Calculated properties

| crystal | system | theory | remark | log10 of the uptake rate on TaN(100) over that on SiO2 (150 °C) | log10 of the uptake rate on TaN(100) over that on SiO2 (250 °C) | log10 of the uptake rate on TaN(100) over that on SiO2 (350 °C) |
|---|---|---|---|---|---|---|
| bare cubic TaN(100), distorted versus amorphous SiO2 with 4.1 OH per nm² | initial uptake of dicarbonyl(cyclopentadienyl)(ethyl)ruthenium with no inhibitor, precursor at 10 Pa | transition-state theory on optB88-vdW//r2SCAN+rVV10 (no better than guessing on published processes) | r2SCAN+rVV10 missed its lab check on sticking probabilities; first steps on ideal surfaces, not a film's selectivity; one patch of a glass that a learned potential made; the slab has a lower form; this approach missed its lab check on selectivity; uptake on SiO2 is rough; uptake on TaN(100) may be too high | 3.1 | 3.5 | 3.8 |